formula  space group  system  theory  remark  work function [eV]
Co2PtNi2  C2/m  (001) surface, 12.1 Å film  HSEsol  doubtful: the run may have ended in a false, metastable or unconverged electronic or spin state  4.1